Relaxed structures from a DFT study of these cases, among others:
- the reaction GaBr2* + F* + HBr(g) → GaBr3* + HF(g) at a top Ga atom (originally bonded to 5 F) on GaF3(01-12) at its fivefold site
- the reaction GaBr3* → Ga vacancy + GaBr3(g) at a top Ga atom (originally bonded to 5 F) on GaF3(01-12) at its fivefold site
- the reaction Ga* + 3 F* → Ga vacancy + GaF3(g) at a top Ga atom (originally bonded to 5 F) on GaF3(01-12) at its fivefold site
- the reaction Ga* + 3 F* + 3 HBr(g) → Ga vacancy + GaBr3(g) + 3 HF(g) at a top Ga atom (originally bonded to 5 F) on GaF3(01-12) at its fivefold site
- the vacancy left by removing a top Ga atom (originally bonded to 5 F) and 3 F on GaF3(01-12) at its fivefold site
- the etch reaction GaF3(s) + 3 HBr(g) → GaBr3(g) + 3 HF(g) of bulk GaF3 (R-3c)
- gaseous GaBr3
- the reaction GaBr2* + F* + SiBr4(g) → GaBr3* + SiFBr3(g) at a top Ga atom (originally bonded to 5 F) on GaF3(01-12) at its fivefold site

They can include metastable forms and reference structures, such as a clean host or a free molecule. Learned potentials proposed many of the starting structures, and made any amorphous part.

A slab (Br3F141Ga48), relaxed in r2SCAN+rVV10 with the first 56 atoms held:
192
Lattice="14.2072 0 0 0.9766 14.1736 0 0 0 30" pbc="T T F"
F 6.819 0.623 6
F 13.922 0.623 6
F 3.511 4.167 6.001
F 10.614 4.166 6
F 7.306 7.71 6
F 14.411 7.71 6
F 3.999 11.253 6
F 11.103 11.253 6
F 2.131 0.551 7.268
F 9.235 0.551 7.268
F 4.355 1.89 7.332
F 11.459 1.89 7.331
F 5.927 4.095 7.269
F 13.031 4.095 7.268
F 1.047 5.433 7.332
F 8.151 5.433 7.331
F 2.62 7.638 7.269
F 9.723 7.638 7.268
F 4.843 8.977 7.332
F 11.947 8.977 7.331
F 6.415 11.182 7.269
F 13.519 11.181 7.269
F 1.536 12.52 7.332
F 8.639 12.52 7.331
Ga 0.254 0.226 7.605
Ga 7.357 0.226 7.605
Ga 4.05 3.77 7.606
Ga 11.153 3.77 7.605
Ga 0.742 7.313 7.606
Ga 7.846 7.313 7.605
Ga 4.538 10.857 7.606
Ga 11.642 10.857 7.605
Ga 3.792 0.278 8.02
Ga 10.896 0.278 8.02
Ga 0.484 3.821 8.02
Ga 7.588 3.821 8.02
Ga 4.28 7.365 8.02
Ga 11.384 7.365 8.02
Ga 0.973 10.908 8.02
Ga 8.076 10.908 8.02
F 7.137 2.047 8.249
F 14.241 2.047 8.249
F 2.252 3.317 8.225
F 9.355 3.317 8.225
F 3.829 5.591 8.25
F 10.933 5.591 8.249
F 6.048 6.86 8.226
F 13.151 6.86 8.225
F 7.626 9.134 8.249
F 14.729 9.134 8.25
F 2.74 10.403 8.226
F 9.844 10.403 8.225
F 4.318 12.678 8.249
F 11.421 12.678 8.249
F 6.536 13.947 8.225
F 13.639 13.947 8.225
F 4.577 3.437 9.457
F 11.687 3.424 9.456
F 1.269 7.006 9.477
F 8.326 7.02 9.491
F 5.059 10.536 9.469
F 12.163 10.535 9.466
F 1.755 14.088 9.465
F 8.855 14.071 9.462
F 3.418 0.872 9.713
F 10.515 0.873 9.709
F 7.211 4.417 9.707
F 14.324 4.402 9.716
F 3.919 7.979 9.708
F 11.002 7.968 9.705
F 7.711 11.493 9.719
F 14.827 11.522 9.71
F 9.573 4.406 10.842
F 13.338 7.922 10.807
F 5.764 0.885 10.857
F 12.867 0.891 10.857
F 1.034 2.25 10.886
F 8.12 2.237 10.86
F 2.471 4.418 10.866
F 4.827 5.785 10.858
F 11.928 5.754 10.852
F 6.261 7.996 10.879
F 1.518 9.356 10.869
F 2.963 11.534 10.869
F 10.057 11.502 10.879
F 5.299 12.866 10.895
F 12.378 12.865 10.885
F 8.618 9.32 10.955
Ga 0.468 0.481 11.214
Ga 7.57 0.468 11.21
Ga 4.278 4.01 11.201
Ga 11.379 3.989 11.201
Ga 0.967 7.555 11.241
Ga 4.757 11.089 11.224
Ga 11.855 11.083 11.221
Ga 8.044 7.548 11.294
Ga 4.024 0.472 11.482
Ga 11.124 0.464 11.473
Ga 0.73 4.011 11.5
Ga 7.83 4.012 11.469
Ga 11.601 7.519 11.469
Ga 4.524 7.558 11.47
Ga 1.225 11.126 11.49
Ga 8.306 11.102 11.493
F 9.799 7.05 11.748
F 9.313 0.049 11.83
F 2.215 0.058 11.831
F 3.736 2.301 11.837
F 10.835 2.286 11.834
F 6.018 3.578 11.818
F 13.126 3.583 11.846
F 0.432 5.821 11.823
F 7.498 5.819 11.84
F 2.732 7.114 11.808
F 11.392 9.359 11.848
F 6.498 10.672 11.832
F 13.613 10.743 11.813
F 8.008 12.938 11.83
F 0.901 12.959 11.827
F 4.227 9.385 11.86
F 7.203 1.124 12.975
F 0.11 1.151 12.977
F 11.018 4.605 12.97
F 3.916 4.659 12.968
F 4.37 11.695 13.012
F 11.481 11.672 13.03
F 7.682 8.109 13.092
F 4.553 0.106 13.236
F 11.658 0.094 13.226
F 8.393 3.67 13.216
F 5.142 7.237 13.214
F 1.24 3.758 13.296
F 11.992 7.094 13.263
F 8.847 10.837 13.254
F 1.758 10.914 13.276
Br 14.485 8.377 13.402
F 10.039 8.364 13.963
F 3.107 8.188 14.307
F 6.704 11.703 14.338
F 9.595 1.042 14.442
F 4.92 2.413 14.369
F 12.026 2.412 14.376
F 6.326 4.548 14.419
F 8.65 6.019 14.442
F 2.059 13.139 14.408
F 2.5 1.072 14.452
F 13.787 11.529 14.545
F 9.128 13.121 14.486
Ga 4.531 4.189 14.62
Ga 11.592 4.175 14.647
Ga 0.691 0.742 14.664
Ga 7.784 0.75 14.666
F 13.386 4.601 14.652
Ga 4.936 11.4 14.717
F 1.618 6.022 14.79
Ga 8.412 7.834 14.835
Ga 11.961 11.359 14.758
F 12.156 9.52 14.904
F 5.312 9.571 14.87
Ga 4.783 7.726 15.047
Ga 4.3 0.715 15.084
Ga 11.402 0.699 15.066
Ga 8.129 4.254 15.067
Ga 11.45 7.707 15.069
Ga 1.44 11.443 15.144
Ga 8.466 11.393 15.085
Ga 1.033 4.237 15.195
F 13.247 0.252 15.326
F 9.946 3.685 15.325
F 6.147 0.274 15.364
F 7.629 2.405 15.44
F 2.908 3.759 15.361
F 11.223 5.826 15.372
F 4.426 5.872 15.372
Ga 1.518 7.836 15.405
F 8.048 9.561 15.4
F 0.535 2.381 15.463
F 6.604 7.433 15.484
F 3.306 11.012 15.45
F 10.302 11.034 15.507
F 11.905 13.048 15.478
F 4.824 13.067 15.493
F 1.164 9.686 15.779
F 9.849 7.744 16.186
Br 13.404 7.405 16.591
F 11.09 1.341 16.655
F 3.994 1.373 16.667
F 7.778 4.818 16.678
F 7.964 11.95 16.662
F 1.12 12.221 16.676
F 0.769 4.617 16.878
Br 3.292 7.868 17.136

A slab (Br3F141Ga48), relaxed in r2SCAN+rVV10 with the first 56 atoms held:
192
Lattice="14.2072 0 0 0.9766 14.1736 0 0 0 30" pbc="T T F"
F 6.819 0.623 6
F 13.922 0.623 6
F 3.511 4.167 6.001
F 10.614 4.166 6
F 7.306 7.71 6
F 14.411 7.71 6
F 3.999 11.253 6
F 11.103 11.253 6
F 2.131 0.551 7.268
F 9.235 0.551 7.268
F 4.355 1.89 7.332
F 11.459 1.89 7.331
F 5.927 4.095 7.269
F 13.031 4.095 7.268
F 1.047 5.433 7.332
F 8.151 5.433 7.331
F 2.62 7.638 7.269
F 9.723 7.638 7.268
F 4.843 8.977 7.332
F 11.947 8.977 7.331
F 6.415 11.182 7.269
F 13.519 11.181 7.269
F 1.536 12.52 7.332
F 8.639 12.52 7.331
Ga 0.254 0.226 7.605
Ga 7.357 0.226 7.605
Ga 4.05 3.77 7.606
Ga 11.153 3.77 7.605
Ga 0.742 7.313 7.606
Ga 7.846 7.313 7.605
Ga 4.538 10.857 7.606
Ga 11.642 10.857 7.605
Ga 3.792 0.278 8.02
Ga 10.896 0.278 8.02
Ga 0.484 3.821 8.02
Ga 7.588 3.821 8.02
Ga 4.28 7.365 8.02
Ga 11.384 7.365 8.02
Ga 0.973 10.908 8.02
Ga 8.076 10.908 8.02
F 7.137 2.047 8.249
F 14.241 2.047 8.249
F 2.252 3.317 8.225
F 9.355 3.317 8.225
F 3.829 5.591 8.25
F 10.933 5.591 8.249
F 6.048 6.86 8.226
F 13.151 6.86 8.225
F 7.626 9.134 8.249
F 14.729 9.134 8.25
F 2.74 10.403 8.226
F 9.844 10.403 8.225
F 4.318 12.678 8.249
F 11.421 12.678 8.249
F 6.536 13.947 8.225
F 13.639 13.947 8.225
F 11.69 3.426 9.451
F 4.551 3.455 9.477
F 1.245 7.015 9.506
F 8.335 7.016 9.481
F 5.068 10.531 9.456
F 12.177 10.535 9.465
F 1.748 14.083 9.468
F 8.856 14.072 9.459
F 3.409 0.88 9.708
F 10.524 0.873 9.71
F 7.195 4.414 9.702
F 14.34 4.395 9.729
F 3.919 7.95 9.721
F 11.051 7.972 9.714
F 7.718 11.5 9.715
F 14.766 11.556 9.675
F 5.76 0.889 10.845
F 9.562 4.399 10.821
F 2.959 11.538 10.787
F 12.874 0.885 10.883
F 1.019 2.234 10.937
F 8.113 2.23 10.855
F 2.455 4.422 10.906
F 4.807 5.785 10.904
F 11.941 5.76 10.854
F 6.254 7.993 10.886
F 13.371 7.951 10.915
F 1.495 9.347 10.869
F 8.624 9.324 10.922
F 10.07 11.513 10.871
F 5.307 12.877 10.861
F 12.398 12.865 10.876
Ga 0.471 0.469 11.222
Ga 7.563 0.465 11.209
Ga 4.265 4.012 11.242
Ga 11.367 3.996 11.19
Ga 4.762 11.101 11.203
Ga 11.862 11.085 11.217
Ga 0.976 7.546 11.295
Ga 8.049 7.548 11.274
Ga 1.217 11.133 11.38
Ga 4.026 0.474 11.473
Ga 11.118 0.461 11.478
Ga 0.716 4.013 11.527
Ga 7.816 4.008 11.46
Ga 11.609 7.521 11.496
Ga 4.53 7.567 11.51
Ga 8.316 11.099 11.488
F 9.81 7.045 11.729
F 2.217 0.026 11.812
F 9.31 0.042 11.822
F 3.722 2.294 11.849
F 10.834 2.283 11.829
F 6.007 3.57 11.821
F 13.113 3.577 11.838
F 7.496 5.817 11.818
F 4.195 9.409 11.825
F 11.387 9.376 11.843
F 6.501 10.677 11.815
F 13.636 10.737 11.83
F 0.908 12.935 11.825
F 8.007 12.935 11.821
F 0.427 5.828 11.882
F 2.725 7.14 11.857
F 10.986 4.598 12.946
F 0.095 0.985 13.045
F 7.176 1.106 12.975
F 3.894 4.637 13.025
F 7.706 8.115 13.04
F 11.54 11.724 13.017
F 4.377 11.764 12.963
F 1.875 10.969 13.141
F 4.56 0.138 13.235
F 11.645 0.089 13.235
F 8.356 3.635 13.199
F 8.901 10.851 13.231
F 1.215 3.669 13.304
F 12.06 7.118 13.265
F 5.037 7.232 13.269
Br 14.634 8.432 13.58
F 10.062 8.347 13.931
F 8.713 5.963 14.336
F 6.769 11.764 14.289
F 2.416 0.83 14.411
F 9.557 1.043 14.401
F 12.002 2.382 14.4
F 6.278 4.535 14.437
F 5.395 9.562 14.372
F 4.795 2.439 14.509
F 9.124 13.132 14.524
Ga 11.549 4.156 14.628
F 13.34 4.552 14.551
Ga 5.017 11.326 14.63
Ga 7.741 0.75 14.676
Ga 4.474 4.264 14.721
F 1.49 5.933 14.738
F 12.182 9.552 14.731
Ga 11.972 11.35 14.739
F 13.877 11.563 14.682
Ga 0.629 0.646 14.754
Ga 8.434 7.793 14.783
F 3.095 8.117 14.769
Ga 1.514 11.139 14.933
Ga 8.108 4.269 15.036
Ga 4.251 0.662 15.092
Ga 11.325 0.703 15.064
Ga 11.418 7.699 15.077
Ga 8.481 11.366 15.082
F 1.912 12.965 15.057
Ga 0.955 4.18 15.196
Ga 4.929 7.794 15.166
F 9.916 3.636 15.296
F 11.183 5.797 15.328
F 6.746 7.27 15.344
F 8.034 9.546 15.318
F 3.346 10.877 15.337
F 13.168 0.237 15.406
F 6.1 0.29 15.393
F 7.6 2.406 15.433
F 2.837 3.797 15.438
F 4.831 12.963 15.446
F 0.551 2.3 15.496
F 4.412 5.928 15.512
F 10.318 11.009 15.498
F 11.907 13.021 15.47
Ga 1.474 7.615 15.666
F 1.136 9.844 16.081
F 9.777 7.708 16.153
F 3.77 1.189 16.679
F 10.983 1.276 16.672
F 7.806 4.835 16.651
Br 13.118 7.545 16.687
F 4.895 8.556 16.737
F 7.978 11.919 16.659
F 0.495 4.53 16.84
Br 2.156 7.257 17.782

A slab (Br3F141Ga48), relaxed in r2SCAN+rVV10 with the first 56 atoms held:
192
Lattice="14.2072 0 0 0.9766 14.1736 0 0 0 30" pbc="T T F"
F 6.819 0.623 6
F 13.922 0.623 6
F 3.511 4.167 6.001
F 10.614 4.166 6
F 7.306 7.71 6
F 14.411 7.71 6
F 3.999 11.253 6
F 11.103 11.253 6
F 2.131 0.551 7.268
F 9.235 0.551 7.268
F 4.355 1.89 7.332
F 11.459 1.89 7.331
F 5.927 4.095 7.269
F 13.031 4.095 7.268
F 1.047 5.433 7.332
F 8.151 5.433 7.331
F 2.62 7.638 7.269
F 9.723 7.638 7.268
F 4.843 8.977 7.332
F 11.947 8.977 7.331
F 6.415 11.182 7.269
F 13.519 11.181 7.269
F 1.536 12.52 7.332
F 8.639 12.52 7.331
Ga 0.254 0.226 7.605
Ga 7.357 0.226 7.605
Ga 4.05 3.77 7.606
Ga 11.153 3.77 7.605
Ga 0.742 7.313 7.606
Ga 7.846 7.313 7.605
Ga 4.538 10.857 7.606
Ga 11.642 10.857 7.605
Ga 3.792 0.278 8.02
Ga 10.896 0.278 8.02
Ga 0.484 3.821 8.02
Ga 7.588 3.821 8.02
Ga 4.28 7.365 8.02
Ga 11.384 7.365 8.02
Ga 0.973 10.908 8.02
Ga 8.076 10.908 8.02
F 7.137 2.047 8.249
F 14.241 2.047 8.249
F 2.252 3.317 8.225
F 9.355 3.317 8.225
F 3.829 5.591 8.25
F 10.933 5.591 8.249
F 6.048 6.86 8.226
F 13.151 6.86 8.225
F 7.626 9.134 8.249
F 14.729 9.134 8.25
F 2.74 10.403 8.226
F 9.844 10.403 8.225
F 4.318 12.678 8.249
F 11.421 12.678 8.249
F 6.536 13.947 8.225
F 13.639 13.947 8.225
F 4.577 3.437 9.458
F 11.686 3.424 9.456
F 1.268 7.006 9.477
F 8.326 7.02 9.491
F 5.059 10.536 9.469
F 12.163 10.535 9.466
F 1.756 14.089 9.465
F 8.855 14.071 9.462
F 3.418 0.871 9.713
F 10.515 0.873 9.71
F 7.211 4.418 9.707
F 14.324 4.402 9.716
F 3.919 7.979 9.708
F 11.001 7.967 9.705
F 7.712 11.493 9.719
F 14.826 11.522 9.71
F 9.573 4.406 10.843
F 13.336 7.922 10.807
F 5.764 0.884 10.857
F 12.867 0.891 10.857
F 8.12 2.237 10.859
F 1.034 2.251 10.885
F 2.471 4.418 10.865
F 4.827 5.785 10.859
F 11.927 5.754 10.853
F 6.26 7.996 10.88
F 1.517 9.356 10.867
F 2.963 11.535 10.868
F 10.058 11.502 10.879
F 5.299 12.866 10.895
F 12.377 12.865 10.886
F 8.618 9.32 10.955
Ga 0.469 0.481 11.215
Ga 7.57 0.468 11.21
Ga 4.278 4.01 11.202
Ga 11.379 3.989 11.201
Ga 0.966 7.556 11.24
Ga 4.757 11.089 11.223
Ga 11.855 11.082 11.221
Ga 8.044 7.548 11.294
Ga 4.024 0.472 11.483
Ga 11.124 0.464 11.474
Ga 0.729 4.012 11.499
Ga 7.83 4.011 11.469
Ga 11.601 7.519 11.469
Ga 4.524 7.558 11.472
Ga 1.225 11.127 11.49
Ga 8.307 11.102 11.493
F 9.799 7.05 11.748
F 9.313 0.049 11.83
F 2.215 0.06 11.834
F 3.736 2.302 11.838
F 10.836 2.286 11.836
F 6.018 3.578 11.818
F 13.126 3.583 11.847
F 0.431 5.822 11.822
F 7.498 5.818 11.841
F 2.731 7.114 11.808
F 11.391 9.359 11.848
F 6.499 10.672 11.832
F 13.612 10.744 11.813
F 8.009 12.937 11.83
F 0.9 12.96 11.826
F 4.227 9.386 11.859
F 7.203 1.124 12.974
F 0.112 1.153 12.978
F 11.017 4.605 12.971
F 3.916 4.659 12.969
F 4.37 11.695 13.011
F 11.481 11.671 13.031
F 7.68 8.109 13.091
F 4.551 0.107 13.238
F 11.659 0.095 13.227
F 8.394 3.67 13.217
F 5.141 7.237 13.216
F 1.242 3.761 13.295
F 11.989 7.094 13.264
F 8.848 10.836 13.254
F 1.757 10.911 13.274
Br 14.484 8.377 13.402
F 10.036 8.362 13.961
F 3.103 8.187 14.309
F 6.707 11.704 14.334
F 9.596 1.046 14.437
F 4.917 2.412 14.372
F 12.024 2.412 14.385
F 6.325 4.546 14.414
F 8.65 6.019 14.448
F 2.054 13.137 14.393
F 2.5 1.066 14.47
F 9.133 13.121 14.484
Ga 4.53 4.189 14.621
Ga 11.592 4.177 14.648
F 13.385 4.602 14.644
F 13.786 11.526 14.553
Ga 0.688 0.739 14.665
Ga 7.787 0.749 14.664
Ga 4.939 11.399 14.715
F 1.621 6.024 14.796
Ga 8.41 7.835 14.834
Ga 11.96 11.356 14.757
F 12.154 9.516 14.901
F 5.315 9.571 14.865
Ga 4.782 7.726 15.05
Ga 4.303 0.713 15.09
Ga 11.4 0.698 15.067
Ga 8.125 4.253 15.067
Ga 11.449 7.708 15.069
Ga 1.443 11.444 15.143
Ga 8.467 11.393 15.083
Ga 1.032 4.237 15.193
F 13.245 0.251 15.328
F 9.945 3.691 15.329
F 6.15 0.27 15.361
F 7.63 2.402 15.439
F 2.906 3.758 15.362
F 11.229 5.828 15.377
F 4.429 5.871 15.375
Ga 1.516 7.839 15.406
F 8.048 9.561 15.401
F 3.308 11.012 15.444
F 0.531 2.382 15.457
F 6.605 7.433 15.483
F 10.302 11.032 15.507
F 11.901 13.046 15.475
F 4.829 13.063 15.496
F 1.169 9.689 15.782
F 9.855 7.746 16.186
Br 13.415 7.407 16.592
F 11.079 1.327 16.659
F 4.008 1.366 16.678
F 7.763 4.812 16.677
F 7.964 11.952 16.659
F 1.136 12.239 16.669
F 0.762 4.613 16.875
Br 3.304 7.877 17.136

A slab (Br3F141Ga48), relaxed in r2SCAN+rVV10 with the first 56 atoms held:
192
Lattice="14.2072 0 0 0.9766 14.1736 0 0 0 30" pbc="T T F"
F 6.819 0.623 6
F 13.922 0.623 6
F 3.511 4.167 6.001
F 10.614 4.166 6
F 7.306 7.71 6
F 14.411 7.71 6
F 3.999 11.253 6
F 11.103 11.253 6
F 2.131 0.551 7.268
F 9.235 0.551 7.268
F 4.355 1.89 7.332
F 11.459 1.89 7.331
F 5.927 4.095 7.269
F 13.031 4.095 7.268
F 1.047 5.433 7.332
F 8.151 5.433 7.331
F 2.62 7.638 7.269
F 9.723 7.638 7.268
F 4.843 8.977 7.332
F 11.947 8.977 7.331
F 6.415 11.182 7.269
F 13.519 11.181 7.269
F 1.536 12.52 7.332
F 8.639 12.52 7.331
Ga 0.254 0.226 7.605
Ga 7.357 0.226 7.605
Ga 4.05 3.77 7.606
Ga 11.153 3.77 7.605
Ga 0.742 7.313 7.606
Ga 7.846 7.313 7.605
Ga 4.538 10.857 7.606
Ga 11.642 10.857 7.605
Ga 3.792 0.278 8.02
Ga 10.896 0.278 8.02
Ga 0.484 3.821 8.02
Ga 7.588 3.821 8.02
Ga 4.28 7.365 8.02
Ga 11.384 7.365 8.02
Ga 0.973 10.908 8.02
Ga 8.076 10.908 8.02
F 7.137 2.047 8.249
F 14.241 2.047 8.249
F 2.252 3.317 8.225
F 9.355 3.317 8.225
F 3.829 5.591 8.25
F 10.933 5.591 8.249
F 6.048 6.86 8.226
F 13.151 6.86 8.225
F 7.626 9.134 8.249
F 14.729 9.134 8.25
F 2.74 10.403 8.226
F 9.844 10.403 8.225
F 4.318 12.678 8.249
F 11.421 12.678 8.249
F 6.536 13.947 8.225
F 13.639 13.947 8.225
F 1.3 6.923 9.426
F 4.563 3.471 9.471
F 11.699 3.452 9.46
F 8.322 7.02 9.485
F 5.053 10.512 9.456
F 12.147 10.561 9.487
F 1.705 14.12 9.517
F 8.859 14.076 9.455
F 3.426 0.89 9.703
F 10.555 0.881 9.714
F 7.205 4.423 9.702
F 14.315 4.456 9.708
F 3.849 7.94 9.722
F 11.108 7.956 9.722
F 7.704 11.498 9.709
F 14.797 11.477 9.71
F 5.768 0.905 10.833
F 8.12 2.244 10.839
F 9.571 4.427 10.829
F 2.455 4.465 10.849
F 2.935 11.48 10.81
F 5.31 12.87 10.833
F 1.013 2.243 10.92
F 4.753 5.815 10.923
F 11.969 5.779 10.871
F 6.222 7.969 10.902
F 8.587 9.304 10.939
F 10.054 11.513 10.887
F 12.399 12.865 10.901
F 12.893 0.915 10.962
F 1.466 9.258 10.958
Ga 1.001 7.48 11.129
F 13.438 7.966 11.066
Ga 7.567 0.471 11.208
Ga 4.26 4.003 11.233
Ga 11.367 4.011 11.207
Ga 4.748 11.116 11.197
Ga 0.477 0.466 11.349
Ga 8.037 7.538 11.285
Ga 11.852 11.098 11.285
Ga 0.715 4.013 11.443
Ga 4.038 0.469 11.474
Ga 11.129 0.468 11.491
Ga 7.829 4.002 11.463
Ga 11.602 7.527 11.524
Ga 4.487 7.589 11.487
Ga 1.196 11.111 11.467
Ga 8.301 11.108 11.477
F 9.803 7.015 11.708
F 9.312 0.056 11.808
F 3.709 2.304 11.824
F 10.832 2.313 11.822
F 6.008 3.59 11.81
F 7.482 5.811 11.82
F 4.198 9.399 11.838
F 11.326 9.353 11.795
F 13.617 10.645 11.819
F 6.482 10.669 11.798
F 7.991 12.943 11.812
F 15.094 12.909 11.846
F 3.225 14.168 11.792
F 13.134 3.633 11.852
F 0.475 5.873 11.908
F 2.649 7.215 11.95
F 7.21 1.134 12.96
F 3.896 4.649 13.003
F 11.017 4.658 12.97
F 4.364 11.732 12.957
F 7.616 8.05 13.073
F 11.548 11.657 13.079
F 4.609 0.109 13.199
F 11.636 0.11 13.225
F 0.261 1.018 13.161
F 1.325 3.736 13.182
F 8.401 3.665 13.203
F 1.796 10.667 13.151
F 8.84 10.805 13.207
F 12.181 7.153 13.262
F 4.881 7.274 13.312
F 10.018 8.288 13.83
F 2.551 1.052 14.349
F 6.74 11.723 14.302
F 9.571 1.057 14.442
F 4.935 2.441 14.364
F 11.938 2.425 14.388
F 6.32 4.612 14.371
F 8.702 5.988 14.392
F 12.209 9.43 14.379
F 13.869 11.552 14.444
F 1.98 12.905 14.359
F 5.385 9.526 14.532
F 9.131 13.109 14.46
F 13.391 4.503 14.621
Ga 4.982 11.361 14.642
Ga 7.774 0.738 14.66
Ga 4.544 4.201 14.668
Ga 11.572 4.199 14.652
Ga 8.443 7.816 14.784
Ga 12.048 11.258 14.865
Ga 0.81 0.556 14.983
Ga 1.049 4.096 14.993
Ga 11.426 7.795 14.993
Ga 1.474 11.23 15.013
Ga 4.266 0.702 15.075
Ga 11.384 0.662 15.079
Ga 8.108 4.262 15.052
Ga 4.998 7.709 15.139
Ga 8.501 11.371 15.05
F 13.189 0.221 15.312
F 6.138 0.264 15.337
Br 1.017 8.745 15.263
F 8.004 9.537 15.311
F 3.358 10.861 15.326
F 7.613 2.422 15.405
F 2.901 3.717 15.363
F 9.941 3.793 15.383
F 4.412 5.882 15.44
F 11.421 5.912 15.352
F 10.287 10.869 15.369
F 4.819 13.021 15.429
F 11.853 13.019 15.419
F 0.528 2.455 15.516
F 1.252 5.723 15.548
F 6.746 7.329 15.52
F 9.82 7.759 16.102
F 12.538 7.983 16.437
F 3.982 8.293 16.4
F 1.375 0.121 16.581
F 7.715 4.843 16.647
F 12.52 10.613 16.612
F 8.011 11.908 16.637
F 11.031 1.316 16.659
F 4.088 1.413 16.652
Ga 13.834 9.382 17.133
Br 1.071 11.539 17.34
Br 13.919 8.569 19.218

A slab (Br3F141Ga48), relaxed in r2SCAN+rVV10 with the first 56 atoms held:
192
Lattice="14.2072 0 0 0.9766 14.1736 0 0 0 30" pbc="T T F"
F 6.819 0.623 6
F 13.922 0.623 6
F 3.511 4.167 6.001
F 10.614 4.166 6
F 7.306 7.71 6
F 14.411 7.71 6
F 3.999 11.253 6
F 11.103 11.253 6
F 2.131 0.551 7.268
F 9.235 0.551 7.268
F 4.355 1.89 7.332
F 11.459 1.89 7.331
F 5.927 4.095 7.269
F 13.031 4.095 7.268
F 1.047 5.433 7.332
F 8.151 5.433 7.331
F 2.62 7.638 7.269
F 9.723 7.638 7.268
F 4.843 8.977 7.332
F 11.947 8.977 7.331
F 6.415 11.182 7.269
F 13.519 11.181 7.269
F 1.536 12.52 7.332
F 8.639 12.52 7.331
Ga 0.254 0.226 7.605
Ga 7.357 0.226 7.605
Ga 4.05 3.77 7.606
Ga 11.153 3.77 7.605
Ga 0.742 7.313 7.606
Ga 7.846 7.313 7.605
Ga 4.538 10.857 7.606
Ga 11.642 10.857 7.605
Ga 3.792 0.278 8.02
Ga 10.896 0.278 8.02
Ga 0.484 3.821 8.02
Ga 7.588 3.821 8.02
Ga 4.28 7.365 8.02
Ga 11.384 7.365 8.02
Ga 0.973 10.908 8.02
Ga 8.076 10.908 8.02
F 7.137 2.047 8.249
F 14.241 2.047 8.249
F 2.252 3.317 8.225
F 9.355 3.317 8.225
F 3.829 5.591 8.25
F 10.933 5.591 8.249
F 6.048 6.86 8.226
F 13.151 6.86 8.225
F 7.626 9.134 8.249
F 14.729 9.134 8.25
F 2.74 10.403 8.226
F 9.844 10.403 8.225
F 4.318 12.678 8.249
F 11.421 12.678 8.249
F 6.536 13.947 8.225
F 13.639 13.947 8.225
F 11.697 3.44 9.452
F 4.558 3.465 9.472
F 1.267 6.965 9.465
F 8.324 7.02 9.485
F 5.056 10.523 9.46
F 12.14 10.568 9.502
F 1.726 14.113 9.485
F 8.85 14.075 9.457
F 3.427 0.903 9.699
F 10.519 0.881 9.703
F 7.194 4.423 9.7
F 14.329 4.428 9.72
F 3.873 7.963 9.711
F 11.087 7.967 9.714
F 14.82 11.427 9.725
F 7.722 11.501 9.713
F 5.757 0.906 10.839
F 8.107 2.245 10.847
F 9.56 4.422 10.814
F 11.958 5.771 10.848
F 5.303 12.882 10.843
F 12.869 0.926 10.898
F 1.015 2.249 10.919
F 2.448 4.444 10.892
F 4.787 5.808 10.901
F 6.237 7.981 10.9
F 8.603 9.31 10.937
F 2.941 11.49 10.87
F 10.075 11.526 10.927
F 12.381 12.861 10.906
F 13.424 7.967 11.049
F 1.499 9.251 11.018
Ga 7.557 0.471 11.206
Ga 4.262 4.013 11.227
Ga 11.361 4.007 11.19
Ga 0.99 7.485 11.213
Ga 4.762 11.111 11.201
Ga 0.451 0.467 11.281
Ga 8.046 7.545 11.285
Ga 11.87 11.089 11.319
Ga 4.026 0.481 11.47
Ga 11.113 0.469 11.464
Ga 0.707 4.003 11.49
Ga 7.822 4.011 11.458
Ga 11.603 7.525 11.496
Ga 4.5 7.585 11.469
Ga 1.206 11.091 11.511
Ga 8.319 11.11 11.481
F 9.805 7.013 11.708
F 15.022 12.914 11.729
F 2.228 0.04 11.771
F 9.296 0.062 11.813
F 3.715 2.313 11.844
F 10.815 2.309 11.804
F 6.004 3.59 11.817
F 7.482 5.819 11.823
F 11.33 9.347 11.81
F 4.214 9.398 11.843
F 13.631 10.626 11.841
F 6.501 10.671 11.8
F 7.986 12.944 11.817
F 13.116 3.612 11.852
F 0.442 5.842 11.898
F 2.697 7.13 11.877
F 10.988 4.639 12.946
F 7.173 1.134 12.962
F 3.898 4.671 12.994
F 4.425 11.749 12.959
F 0.196 1.085 13.075
F 7.638 8.069 13.076
F 11.652 11.612 13.144
F 11.625 0.111 13.193
F 4.56 0.155 13.229
F 8.378 3.678 13.205
F 12.154 7.118 13.231
F 1.743 10.643 13.234
F 8.883 10.811 13.206
F 1.254 3.757 13.29
F 4.907 7.283 13.297
F 10.037 8.314 13.826
F 2.114 13.014 13.799
F 6.823 11.765 14.285
F 9.557 1.113 14.39
F 11.929 2.406 14.353
F 4.871 2.463 14.449
F 6.293 4.613 14.379
F 8.684 6.006 14.407
Br 1.011 7.69 14.444
F 12.314 9.404 14.447
F 2.488 0.944 14.525
F 5.433 9.563 14.529
F 13.987 11.721 14.513
F 9.159 13.142 14.46
Ga 7.774 0.759 14.648
Ga 11.536 4.17 14.627
F 13.367 4.45 14.587
Ga 5.08 11.388 14.629
Ga 4.508 4.252 14.669
Ga 0.723 0.417 14.793
Ga 8.461 7.837 14.79
Ga 11.452 7.753 14.943
Ga 1.636 11.601 14.944
Ga 11.329 0.671 15.034
Ga 12.165 11.254 14.96
Ga 8.58 11.38 15.048
Ga 4.302 0.705 15.113
Ga 0.933 3.943 15.148
Ga 8.09 4.275 15.052
Ga 4.977 7.746 15.113
F 13.147 0.207 15.238
F 2.84 3.807 15.329
F 11.327 5.861 15.298
F 8.041 9.557 15.326
F 3.419 11.019 15.29
F 6.153 0.291 15.373
F 7.591 2.432 15.405
F 9.908 3.747 15.362
F 10.35 10.859 15.354
F 11.812 13.05 15.388
F 4.399 5.921 15.453
F 6.731 7.376 15.511
F 4.915 13.028 15.467
F 0.546 2.184 15.553
F 9.877 7.778 16.09
F 1.28 10.261 16.126
F 1.854 13.146 16.1
F 12.714 7.677 16.273
F 3.891 8.37 16.294
F 0.813 4.985 16.517
Ga 14.393 8.674 16.498
F 11.037 1.322 16.628
F 7.696 4.849 16.648
F 8.077 11.927 16.628
F 3.981 1.335 16.706
Br 12.794 10.569 17.212
Br 1.036 7.872 18.413
